{"compound": "amorphous SiO2 surface bearing 4.1 OH groups per nm²", "system": "reaction O-[C4H12NSi]* + Zr(NMe2)4 → O-Zr(NMe2)3* + [C4H12NSi]NMe2 (Zr(NMe2)4 = tetrakis(dimethylamido)zirconium) at a full inhibitor layer of bis(dimethylamino)dimethylsilane (bound by SiMe2(NMe2)2 + H* → SiC4H12N* + C2H7N; 2.1 per nm²), less one molecule per cell,, 1.45 nm² periodic slab, gas held at 10 Pa", "method": "transition-state theory on HSE06-D3(BJ)//r²SCAN+rVV10", "remark": "not checked against measurements; one patch of a glass that a learned potential made; the reference layer relaxed to a lower form; the slab has a lower form; with estimated vibrations", "decadic logarithm of the rate coefficient in s⁻¹ for reaction out of the adsorbed state at 250 °C": -5.9}